{"compound": "reaction Ta(NH2)Cp(CO)* → TaCp(CO)* + NH2* on N-terminated ε-TaN(10-11)", "method": "r2SCAN+rVV10//rev-vdW-DF2", "remark": "this method puts whole depositions too far uphill", "ΔE of reaction with adsorbates at infinite separation [eV]": -0.68}
{"compound": "amorphous TiO2 with 4.1 OH per nm²", "system": "reaction [C2H5O]* + Hf(NMe2)4 → NMe2* + [C2H5O]Hf(NMe2)3 (Hf(NMe2)4 = tetrakis(dimethylamido)hafnium) at a full inhibitor layer of ethanol (bound by EtOH + OH* → C2H5O* + H2O; 4.1 per nm²), less one molecule per cell,, 1.46 nm² cell", "method": "optB88-vdW//r2SCAN+rVV10", "remark": "not checked against measurements; in the adsorbed product the ligand only bridges to the surface; one patch of a glass that a learned potential made", "reaction energy with the products still adsorbed, referenced to the separated reactants [eV]": -1.72}
{"compound": "surface reaction Ir(C2H4)(ads) → Ir(ads) + C2H4(ads) on Ir(111) (Zn precoverage 9.7 nm⁻²)", "system": "A = 1.03 nm²", "method": "rev-vdW-DF2", "remark": "this method puts whole depositions too far uphill", "ΔE of reaction with adsorbates at infinite separation [eV]": 0.96}
{"compound": "α-cristobalite SiO2(101) slab terminated by 4.9 single Si–OH groups per nm² of surface", "system": "etch step (*CH2)SiF2(CH3) + HF(g) + NH3(g) → *CH3 + NH3(g) + SiF3(CH3)(g) (HF breaking the last Si-C back bond, with NH3 as the proton's relay), in-plane cell area of 1.63 nm²", "method": "HSE06-D3(BJ)//r2SCAN+rVV10", "remark": "not checked against measurements", "energy of the separated products relative to the separated reactants [eV]": -1.02, "energy of the adsorbed products relative to the separated reactants [eV]": -2.05, "desorption energy E_des of both gas-phase products [eV]": 1.03}
{"compound": "non-crystalline ZrO2", "system": "reaction Zr-O + NH3 → Zr-NH2 + H-O of one molecule with one Zr-O bond, lowest identified by screening such bonds", "method": "rev-vdW-DF2 on r2SCAN+rVV10 geometries", "remark": "the same calculation in r2SCAN+rVV10 missed its lab check on reaction energies; a learned potential made the glass; the search is unsure in glasses with a metal; the attacked bond doesn't fully break", "ΔEr with respect to the isolated gas molecule and the empty glass host (exothermic if < 0) [eV]": -0.06}
{"compound": "a-Al2O3 with an OH site density of 7.2 sites/nm²", "system": "reaction [C2F3O2]* + MoO2Cl2 → Cl* + [C2F3O2]MoO2Cl* at a full inhibitor layer of CF3COOH (bound by CF3COOH + OH* → C2O2F3* + H2O; 3.6 per nm²), less one molecule per cell,, supercell area of 1.11 nm²", "method": "HSE06-D3(BJ)//r2SCAN+rVV10", "remark": "not checked against measurements; in the adsorbed product the ligand only bridges to the surface; one patch of a glass that a learned potential made; the slab has a lower form", "reaction energy with the products still adsorbed, referenced to the separated reactants [eV]": 0.17}
{"compound": "amorphous HfO2 with 6.7 F per nm²", "system": "reaction F* + aniline → NHPh* + HF, 1.19 nm² cell", "method": "optB88-vdW//r2SCAN+rVV10", "remark": "not checked against measurements; one patch of a glass that a learned potential made; the slab has a lower form", "reaction energy with the products still adsorbed, referenced to the separated reactants [eV]": -0.03, "energy of the separated products relative to the separated reactants [eV]": 1.08, "energy cost of desorbing the volatile by-product [eV]": 1.10}
{"compound": "Ru (0001), bare", "system": "reaction IMe → C5H7N2* + H* (by C-H scission; IMe = 1,3-dimethylimidazol-2-ylidene), supercell area of 1.01 nm²", "method": "optB88-vdW//r2SCAN+rVV10", "remark": "not checked against measurements", "reaction energy from the separated reactants to the adsorbed products, with the surface annealed [eV]": -2.88}